First-principles data

When monoclinic ZnNiSr in C2/m, #12 is calculated with r2SCAN meta-GGA, the energy of formation is -0.1 eV per atom.